{"formula": "tetragonal LaOBr(001) on a hexagonal WC(10-10) substrate", "xc": "r2SCAN+rVV10", "remark": "an idealized interface; this method failed its lab check", "clamped-ion inverse interface capacitance [m²/F]": 6.8, "excess equivalent oxide thickness Δt_eq at fixed ionic positions [Å]": 2.4}
{"formula": "tetragonal LaOCl(001) on a 1L WSe2 substrate", "xc": "r2SCAN+rVV10", "remark": "an idealized interface; this method failed its lab check", "clamped-ion inverse interface capacitance [m²/F]": 12.5, "excess equivalent oxide thickness Δt_eq at fixed ionic positions [Å]": 4.3}
{"formula": "cubic Y2O3(110) on a cubic RuAl(110) substrate", "xc": "r2SCAN+rVV10", "remark": "an idealized interface; this method failed its lab check", "clamped-ion inverse interface capacitance [m²/F]": -0.1, "excess equivalent oxide thickness Δt_eq at fixed ionic positions [Å]": 0.0}
{"formula": "zircon-type HfSiO4(101) on a fluorite-type NiSi2(110) substrate", "xc": "r2SCAN+rVV10", "remark": "an idealized interface; this method failed its lab check", "clamped-ion inverse interface capacitance [m²/F]": 3.2, "excess equivalent oxide thickness Δt_eq at fixed ionic positions [Å]": 1.1}
{"formula": "zircon-type HfSiO4(101) on a 1L WS2 substrate", "xc": "r2SCAN+rVV10", "remark": "an idealized interface; this method failed its lab check", "clamped-ion inverse interface capacitance [m²/F]": 8.2, "excess equivalent oxide thickness Δt_eq at fixed ionic positions [Å]": 2.8}
{"formula": "tetragonal LaOF(001) on a cubic ZrN(100) substrate", "xc": "r2SCAN+rVV10", "remark": "an idealized interface; this method failed its lab check", "clamped-ion inverse interface capacitance [m²/F]": -2.2, "excess equivalent oxide thickness Δt_eq at fixed ionic positions [Å]": -0.7}
{"formula": "P4/nmm LaOF(001) on Fm-3m TaN(100)", "xc": "r2SCAN+rVV10", "remark": "an idealized interface; this method failed its lab check", "clamped-ion inverse interface capacitance [m²/F]": -0.4, "excess equivalent oxide thickness Δt_eq at fixed ionic positions [Å]": -0.1}
{"formula": "F-43m BN(110) on Fm-3m Cu(110)", "xc": "r2SCAN+rVV10", "remark": "an idealized interface; this method failed its lab check", "clamped-ion inverse interface capacitance [m²/F]": -1.8, "excess equivalent oxide thickness Δt_eq at fixed ionic positions [Å]": -0.6}
{"formula": "trigonal SiO2(10-10) on a tetragonal TiAl(101) substrate", "xc": "r2SCAN+rVV10", "remark": "an idealized interface; this method failed its lab check", "clamped-ion inverse interface capacitance [m²/F]": -2.8, "excess equivalent oxide thickness Δt_eq at fixed ionic positions [Å]": -1.0}
{"formula": "cubic HfO2(110) (distorted by relaxation) on a hexagonal Ti(0001) substrate", "xc": "r2SCAN+rVV10", "remark": "an idealized interface; this method failed its lab check", "clamped-ion inverse interface capacitance [m²/F]": -2.1, "excess equivalent oxide thickness Δt_eq at fixed ionic positions [Å]": -0.7}
{"formula": "Fm-3m CaF2(111) on P63/mmc Co(0001)", "xc": "r2SCAN+rVV10", "remark": "an idealized interface; this method failed its lab check", "clamped-ion inverse interface capacitance [m²/F]": 0.3, "excess equivalent oxide thickness Δt_eq at fixed ionic positions [Å]": 0.1}
{"formula": "Fm-3m ZrO2(111) on monolayer HfS2", "xc": "r2SCAN+rVV10", "remark": "an idealized interface; this method failed its lab check", "clamped-ion inverse interface capacitance [m²/F]": 7.0, "excess equivalent oxide thickness Δt_eq at fixed ionic positions [Å]": 2.4}